Compound & Case & Functional & Remark & Result \\
\hline
amorphous SiO2 with 4.1 OH per nm² & band of the O-H stretch of hydrogen-bonded OH bonded to Si (one mode per cell) at the reacting site before the step O-H* + O-Ru(C5H5)* → (O)2Ru* + CpH (earlier: RuCp2 binds at O-H and loses Cp as CpH), 1.5 nm² cell & rev-vdW-DF2 & not checked against measurements; one small patch, and a learned potential made the glass & IR intensity per cell with the field normal to the surface 10 km/mol \\
otherwise H-covered Si(110) & band of the bend of SiH bonded to three Si (4 modes per cell) beside the reacting site before the step Si2H6(g) → SiH3* + SiH3* (at two bonded surface atoms (bare Ge and bare Ge)), 1.3 nm² cell & PBEsol & not checked against measurements; rough, from few k-points & IR intensity per cell summed over both in-plane directions 1100 km/mol \\
β-Si3N4(0001) surface terminated with 6.0 NH2 and 6.0 NH per nm² & band of the Hf-N stretch of NH bonded to Hf and N (mixed with the rock of NH2 bonded to Hf and Si; one mode per cell) at the reacting site after the step N-HfCl3* + N2H4 → N-HfCl2(NHNH2)* + HCl (earlier: HfCl4 binds at N-H and loses Cl as HCl), computational cell 1.5 nm² in area & rev-vdW-DF2 & not checked against measurements; the product may have lower forms; less sure, as it couples to atoms that were held & IR intensity per cell with the field normal to the surface 9.8 km/mol \\